- Al4 Ni3 Ru1 (P4/mmm, tetragonal), (110) facet, t_film = 8.3 Å: r²SCAN E_vac − E_F 4.84 eV
- C6 Mo2 Ti3 W1 (C2/m, monoclinic), (100) facet, t_film = 9.2 Å: vdW-DF2 E_vac − E_F 4.40 eV
- Mo3 Ti1 (Cmmm, orthorhombic), (010) facet, t_film = 6.7 Å: WC E_vac − E_F 4.78 eV
- La3 Rh1 Se2, (001)-cut slab, approximately 9 Å thick, indexed in the ordered unit cell, with Te on the outermost Se sites: BEEF-vdW E_vac − E_F 3.94 eV
- Co1 Hf1 Si1 (P4/nmm, tetragonal), (100) facet, t_film = 11.1 Å: HSE06 E_vac − E_F 4.01 eV
- AcFBrI, O substituting for F in a sheet, 1 in 9: SOGGA (remark: doubtful) E_vac − E_F 6.71 eV
- Al1 N2 Ta1 (P3m1, trigonal), (11-20) facet, t_film = 9.3 Å: AM05 E_vac − E_F 3.22 eV
- N5 Sn2 Ti3 (C2/m, monoclinic), (100) facet, t_film = 10.0 Å: PBEsol E_vac − E_F 3.81 eV
- N2 V1 Zr2 (C2/m, monoclinic), (100) facet, t_film = 9.0 Å: PBEsol E_vac − E_F 3.42 eV
- CoPdSi (P4/nmm), (100) surface, 7.0 Å film: BEEF-vdW E_vac − E_F 4.96 eV
- Ag5 Au6 In1 (Immm, orthorhombic), (001) facet, t_film = 18.2 Å: r²SCAN E_vac − E_F 4.54 eV
- Co4 Pd1 (R-3m, rhombohedral), (10-11) facet, t_film = 8.8 Å: PBEsol E_vac − E_F 4.71 eV
- RbCrSe2 (R3m), (11-20) surface, 3.8 Å film: BLYP E_vac − E_F 2.88 eV
- C3 Ta2 Ti2 (C2/m, monoclinic), (001) facet, t_film = 15.5 Å: r²SCAN E_vac − E_F 3.24 eV
- Al1 Cu1 Ni1 Zn1 (F-43m, cubic), (110) facet, t_film = 4.1 Å: vdW-DF3-opt1 E_vac − E_F 4.61 eV
- Al3 Ca3 Sn2 Zn1 (P-62m, hexagonal), (10-10) facet, t_film = 12.6 Å: LDA E_vac − E_F 3.19 eV
- SrLa5Ag6, (010) film, about 8 Å thick ({110} on the underlying cubic axes), with Mg for the outermost Ag: MS-PBEl E_vac − E_F 3.44 eV
- Ag1 Sb1 Se1 (Pnma, orthorhombic), (010) facet, t_film = 10.7 Å: PBEsol E_vac − E_F 4.78 eV
- Al5 Cu4 Ni1 (P4/mmm, tetragonal), (110) facet, t_film = 8.3 Å: r2SCAN+rVV10 E_vac − E_F 4.71 eV
- Ag1 Cu8 (R-3, rhombohedral), (0001) facet, t_film = 12.5 Å: r²SCAN E_vac − E_F 4.74 eV
- Ni3 Sc2 Si1 (P6_3/mmc, hexagonal), (10-10) facet, t_film = 12.8 Å: SOGGA E_vac − E_F 3.57 eV
- Ge2 Pd3 Pt1 (C2/c, monoclinic), (001) facet, t_film = 5.7 Å: r²SCAN E_vac − E_F 4.76 eV
- Ru1 Sc2 Zn2 (I4/mmm, tetragonal), (101) facet, t_film = 6.3 Å: HSE12s E_vac − E_F 3.28 eV
- Zr3Fe2Cu, (110) film, about 9 Å thick, with Ag for the outermost Cu: r²SCAN E_vac − E_F 4.10 eV
- N2 Sc1 Zr1 (R-3m, rhombohedral), (10-10) facet, t_film = 9.2 Å: r2SCAN+SOC E_vac − E_F 3.98 eV
- Au6 Ca2 Sb1 (P-3m1, trigonal), (10-10) facet, t_film = 22.0 Å: r2SCAN+rVV10 E_vac − E_F 3.89 eV
- Cu1 La4 Zn1 (P4/mmm, tetragonal), (110) facet, t_film = 5.2 Å: HSE12 E_vac − E_F 2.78 eV
- As1 Se5 Y6 (C2/m, monoclinic), (010) facet, t_film = 18.1 Å: PBEsol E_vac − E_F 2.81 eV
- CaZn3Ga (I4mm), (100) surface, 8.3 Å film: r2SCAN+rVV10 E_vac − E_F 3.50 eV
- NiSiP2 (P3m1), (11-20) surface, 8.6 Å film: HSE03 E_vac − E_F 5.18 eV
- Cu1 Pt2 Y1 (I4/mmm, tetragonal), (100) facet, t_film = 6.1 Å: r²SCAN E_vac − E_F 3.78 eV
- Cu2 Mg4 Zn1 (R-3m, rhombohedral), (0001) facet, t_film = 21.1 Å: r²SCAN E_vac − E_F 3.28 eV